Simulation summary

SiO₂(101) (α-cristobalite, single SiOH: 4.9 nm⁻²), adsorbed product of the step Hf-O-H* + GaMe3 → Hf-O-GaMe2* + CH4 (earlier: HfCl4 binds at O-H and loses Cl as HCl, then H2O replaces the grafted group's Cl with OH, releasing HCl (three times)), coverage 0.61 per nm² | r2SCAN on r2SCAN+rVV10 geometries (remark: the product may have lower forms) | ΔE_vac relative to the adsorbate-free surface: -0.51 eV